Formula	Space group	Theory	Remark	Mixing energy relative to AlAs and BAs in the F-43m structure [meV per atom]
AlBAs2	P-4m2	GGA-PBE	doubtful: the cell and its end members may not have kept one structure	215.4